Calculated properties

| Formula | Symmetry | System | Theory | Remark | Result |
|---|---|---|---|---|---|
| PrAl₂₂O₃₄ | P1 | - | r2SCAN | 4f moments left out | net magnetic moment μ 0.0 Bohr magnetons per atom |
| Cu₂HgSnSe₂S₂ | C2 | - | r2SCAN+rVV10 | - | net magnetic moment μ 0.0 Bohr magnetons per atom |
| Cd₂ZnTe₃ | Cc | - | HSE06 | - | computed minimum direct band gap 1.70 eV |
| CdSbP | Pna2₁ | - | r2SCAN+rVV10 | - | shear modulus G 22 GPa; Young's modulus (Y) 56 GPa |
| Li₂CdCl₄ | Imma | - | DD-r2SCANH with spin-orbit coupling | - | computed energy gap 7.0 eV |
| Cd4ZnTe5 | R3m | Ge on Te's site | the study of a defect (r2SCAN+rVV10, against HSE06's band edges, with one trapped carrier's self-interaction removed) | - | formation energy of the defect with the Fermi level at mid-gap, under growth conditions that favour it 1.94 eV |
| LiLa₁₂Ag₃Ge₄S₂₈ (10-12) surface | P3 | - | r2SCAN | may be polar | surface formation energy 0.8 J/m^2 |
| Mg2SeS | P-4m2 | - | r2SCAN | - | net magnetic moment μ 0.0 Bohr magnetons per atom |
| CrTeCl | P3m1 | - | HSE06 | - | computed minimum direct band gap 2.52 eV |
| V₄Cr₅ | I4/mmm | - | r2SCAN | - | density 6.71 g/cm3; energy above the convex hull of competing phases 28 meV atom⁻¹; cohesive energy of the solid 3.99 eV atom⁻¹; density of states at the Fermi level 0.91 per eV per atom |
| SrAl₂Te₄ | I422 | - | HSE06 | - | computed minimum direct band gap 2.34 eV; computed electronic band gap E_g with SOC included 1.99 eV |
| olivine-type LiNiAsO₄ | - | - | r2SCAN | - | net magnetic moment μ 0.0 Bohr magnetons per atom |
| NbBe₃ (0001) surface | R-3m | - | r2SCAN | on the NbBe2 side of (0001), next to Be and Nb | r²SCAN barrier height ΔE‡ for dissociating adsorbed H₂ 0.16 eV; final-state energy for H₂ dissociation onto adjacent sites (r2SCAN) -1.20 eV; DFT-r2SCAN transition-state energy for bond cleavage in H₂ -0.18 eV |
| GaSiSb | P-3m1 | - | r2SCAN+rVV10 | - | computed energy gap 0.0 eV |
| Fe₅Ga | C2/m | - | r2SCAN | - | density 8.07 g/cm3; energy above the convex hull of competing phases -5 meV atom⁻¹; cohesive energy of the solid 4.45 eV atom⁻¹; density of states at the Fermi level 0.47 per eV per atom |
| Sb₄(PO₄)₃(SO₄) | Cm | - | vdW-DF-cx | the magnetic order is undecided | maximum local moment m_max 0.15 μ_B; μ_0M 0.03 T |